According to GGA-PBEsol, the (10-10) face of tantalum nitride (P63/mmc) (slab thickness = 10.0 Å) has a mean distance to the nearest neighbour of 2.172 Å, a distance between the film's outermost nuclei of 8.744 Å and a shortest distance between two atoms of 2.104 Å.